W3U2Si4 (space group P21/c) was studied in r2SCAN, where its magnetic moment equals 0.49 Bohr magnetons per atom.